DFT results

Q: What does B3LYP-D4/C-PCM give for Sn–O bond scission in SnF3-OSn(OH)3, a molecular model of SnO2, via acidic hydrolysis with H3O⁺ in water (3 further explicit waters, etchant at 1 mol/L, hydrolysis) (remark: this method missed its lab check; the metal has fewer neighbors than in many solids, so may react far more easily than its film; the metal may hold too few waters; ωB97M-V's barriers on metals are below measured ones; forms with a further bridge, which can be much lower, were left out)?
A: The free energy difference at 25 °C between the two points that fix the ωB97M-V barrier (upper minus lower) is 64.1 kJ/mol.

Task: estimate the B3LYP-D4/C-PCM result for the attack of the HO2⁻ anion on the Si-N bond of the silicon nitride model cluster Si(NHSiH3)2(NH2)-NHSiH3 in aqueous solution, cleaving it with the O-O bond of the anion preserved (3 further explicit waters, etchant at 1 mol/L, associative path) (remark: this method missed its lab check; ωB97M-V's Si-N barriers are far below those from measured etch rates).
Answer: free energy difference at 25 °C between the two points that fix the ωB97M-V barrier (upper minus lower) 67.8 kJ/mol

Q: What does B3LYP-D4/C-PCM give for In–O bond scission in In(OH)2(H2O)-OIn(OH)2(H2O), a molecular model of In2O3, via acidic hydrolysis with H3O⁺ in water (3 further explicit waters, etchant at 1 mol/L, hydrolysis) (remark: this method missed its lab check; the metal has fewer neighbors than in many solids, so may react far more easily than its film; the metal may hold too few waters; ωB97M-V's barriers on metals are below measured ones; forms with a further bridge, which can be much lower, were left out)?
A: The free energy difference at 25 °C between the two points that fix the ωB97M-V barrier (upper minus lower) is 49.1 kJ/mol.

Task: estimate the B3LYP-D4/C-PCM result for the breaking of the Si-O bond in a cluster model of SiO2, SiF3-OSiH3, on reaction with F⁻ in the aqueous phase (6 further explicit waters, etchant at 1 mol/L, associative path) (remark: this method missed its lab check).
Answer: free energy difference at 25 °C between the two points that fix the ωB97M-V barrier (upper minus lower) 34.4 kJ/mol

Task: estimate the B3LYP-D4/C-PCM result for Si-O bond cleavage in Si((CH2)3NH2)(OH)2-OSiH3 by H3PO4 in aqueous solution (low-k film or silane monolayer cluster model) (3 further explicit waters, etchant at 1 mol/L, associative path) (remark: this method missed its lab check).
Answer: free energy difference at 25 °C between the two points that fix the ωB97M-V barrier (upper minus lower) 65.2 kJ/mol

Task: estimate the B3LYP-D4/C-PCM result for the Si–N bond-breaking reaction between OH⁻ and a cluster mimicking silicon nitride (Si(OH)3-NHSiH3) under aqueous conditions (6 further explicit waters, etchant at 1 mol/L, associative path) (remark: this method missed its lab check; ωB97M-V's Si-N barriers are far below those from measured etch rates).
Answer: free energy difference at 25 °C between the two points that fix the ωB97M-V barrier (upper minus lower) 77.5 kJ/mol

Task: estimate the B3LYP-D4/C-PCM result for Si-P bond breaking in the cluster SiH2(OH)-PH2, modelling phosphorus-doped silicon, by NH2O⁻ in aqueous solution (3 further explicit waters, etchant at 1 mol/L, associative path) (remark: this method missed its lab check).
Answer: free energy difference at 25 °C between the two points that fix the ωB97M-V barrier (upper minus lower) 44.8 kJ/mol

Q: What does B3LYP-D4/C-PCM give for the aqueous cleavage of the Sn-O bond of Sn(OH)-OSnOH (a cluster model of SnO) by water (3 further explicit waters, in pure water, hydrolysis) (remark: this method missed its lab check; rough, as its top isn't a saddle; the metal has fewer neighbors than in many solids, so may react far more easily than its film; the metal may hold too few waters; ωB97M-V's barriers on metals are below measured ones; forms with a further bridge, which can be much lower, were left out)?
A: The free energy difference at 25 °C between the two points that fix the ωB97M-V barrier (upper minus lower) is 25.6 kJ/mol.

Task: estimate the B3LYP-D4/C-PCM result for HF-induced Sn–N bond rupture in the oxidized tin nitride surface model SnF3-NHSn(OH)3 under aqueous conditions (3 further explicit waters, etchant at 1 mol/L, a path on which the metal first binds the new group) (remark: this method missed its lab check; rough, as its top isn't a saddle; the metal has fewer neighbors than in many solids, so may react far more easily than its film; the metal may hold too few waters; ωB97M-V's barriers on metals are below measured ones; forms with a further bridge, which can be much lower, were left out).
Answer: free energy difference at 25 °C between the two points that fix the ωB97M-V barrier (upper minus lower) 100.9 kJ/mol

Task: estimate the B3LYP-D4/C-PCM result for SiH(SiH3)(OH)-SiH3 + HF2⁻ + NH4⁺ (aqueous Si–Si cleavage, Si cluster model) (3 further explicit waters, etchant at 1 mol/L, its parts already together, associative path) (remark: this method missed its lab check).
Answer: free energy difference at 25 °C between the two points that fix the ωB97M-V barrier (upper minus lower) 94.1 kJ/mol

Task: estimate the B3LYP-D4/C-PCM result for neutral Si–O bond hydrolysis in Si(OH)2F–OSi(OH)3 (SiO2 cluster model) in water (2 further explicit waters, in pure water, associative path) (remark: this method missed its lab check).
Answer: free energy difference at 25 °C between the two points that fix the ωB97M-V barrier (upper minus lower) 54.1 kJ/mol

Task: estimate the B3LYP-D4/C-PCM result for the aqueous oxidation of the Ge-H bond of GeH(SiH3)2-H (a cluster model of SiGe) by peracetic acid with HF (3 further explicit waters, etchant at 1 mol/L, its parts already together, one-step oxidation) (remark: this method missed its lab check; B3LYP-D4 and ωB97M-V disagree, so the saddle may be misplaced; ωB97M-V's barriers for Ge and SiGe are far above those from measured etch rates).
Answer: free energy difference at 25 °C between the two points that fix the ωB97M-V barrier (upper minus lower) 87.2 kJ/mol